Formula  System  Functional  Remark  Ru 3d5/2 BE (vs. EF, one-point calibration to experiment) [eV]  Ru 3d5/2 binding energy shift relative to the substrate peak [eV]
bare (0001)-oriented ruthenium surface  surface Ru atom (bonded to 9 Ru, and to N of the adsorbate; level with the adsorbate-free surface's top heavy atom; one of 2 alike) beside the adsorbed product of the step Ta(NMe2)5 → Ta(NMe2)4* + NMe2*, coverage 0.99 per nm²  PBEsol ΔSCF on r2SCAN+rVV10 geometries  its lab check passed, but had no case like this; the product may have lower forms  279.84  -0.15